First-principles data

We ran r²SCAN on Mg2Ag5Ga2 [C2/c] and found that its mean Bader charge (Mg) is 1.56 e, its mean Bader charge (Ag) is -0.53 e and its mean Bader charge (Ga) is -0.22 e.
We ran r²SCAN+U on trigonal CoGeIrO6 [No. 163] and found that its mean Bader charge (Co) is 1.53 e, its mean Bader charge (Ge) is 2.52 e, its mean Bader charge (Ir) is 2.23 e and its mean Bader charge (O) is -1.05 e.
When monoclinic YNaCl4 [No. 13] is calculated with r²SCAN+rVV10, the mean Bader charge (Na) is 0.89 e, the mean Bader charge (Y) is 2.19 e and the mean Bader charge (Cl) is -0.77 e.
We ran r²SCAN+U on orthorhombic Co2SrRaO6 [No. 38] and found that its mean Bader charge (Ra) is 1.67 e, its mean Bader charge (Sr) is 1.70 e, its mean Bader charge (Co) is 1.60 e and its mean Bader charge (O) is -1.09 e.
We ran r²SCAN on Hf2NbZn [P4/mmm] and found that its mean Bader charge (Hf) is 0.75 e, its mean Bader charge (Nb) is -0.41 e and its mean Bader charge (Zn) is -1.10 e.
We ran r²SCAN+rVV10 on monoclinic AgSr2As2 [No. 12] and found that its mean Bader charge (Sr) is 1.41 e, its mean Bader charge (Ag) is -0.31 e and its mean Bader charge (As) is -1.26 e.
When trigonal OsFe2Sr3O9 [No. 164] is calculated with r²SCAN+U, the mean Bader charge (Sr) is 1.64 e, the mean Bader charge (Fe) is 1.91 e, the mean Bader charge (Os) is 2.54 e and the mean Bader charge (O) is -1.25 e.
When Ni2TiS3 [P21/m] is calculated with r²SCAN+rVV10, the mean Bader charge (Ni) is 0.37 e, the mean Bader charge (Ti) is 1.66 e and the mean Bader charge (S) is -0.80 e.
We ran r²SCAN+U+rVV10 on monoclinic C5H11MnNO6 [No. 9] and found that its mean Bader charge (N) is -1.15 e, its mean Bader charge (H) is 0.15 e, its mean Bader charge (Mn) is 1.61 e, its mean Bader charge (C) is 1.13 e and its mean Bader charge (O) is -1.30 e.
We ran r²SCAN+U on orthorhombic TiMnNa2F8 [No. 65] and found that its mean Bader charge (Na) is 0.91 e, its mean Bader charge (Mn) is 1.65 e, its mean Bader charge (Ti) is 2.59 e and its mean Bader charge (F) is -0.76 e.
We ran r²SCAN on tetragonal ZnNi9Mo2 [No. 123] and found that its mean Bader charge (Mo) is 0.76 e, its mean Bader charge (Ni) is -0.20 e and its mean Bader charge (Zn) is 0.30 e.
We ran r²SCAN on cubic Sn4Cu4Sr3 [No. 217] and found that its mean Bader charge (Sr) is 1.33 e, its mean Bader charge (Cu) is -0.28 e and its mean Bader charge (Sn) is -0.72 e.
When tetragonal Ga3Pt12W [No. 123] is calculated with r²SCAN, the mean Bader charge (W) is 1.46 e, the mean Bader charge (Pt) is -0.36 e and the mean Bader charge (Ga) is 0.96 e.
We ran r²SCAN+rVV10 on monoclinic C14H12N2O6 [No. 14] and found that its mean Bader charge (C) is 0.18 e, its mean Bader charge (H) is 0.10 e, its mean Bader charge (O) is -0.72 e and its mean Bader charge (N) is 0.33 e.
When monoclinic Mn2FrP6O18 [No. 12] is calculated with r²SCAN+U, the mean Bader charge (Fr) is 0.95 e, the mean Bader charge (Mn) is 1.82 e, the mean Bader charge (P) is 3.89 e and the mean Bader charge (O) is -1.55 e.
When monoclinic HfAc2CaO6 [No. 14] is calculated with r²SCAN, the mean Bader charge (Ca) is 1.55 e, the mean Bader charge (Ac) is 2.26 e, the mean Bader charge (Hf) is 2.65 e and the mean Bader charge (O) is -1.45 e.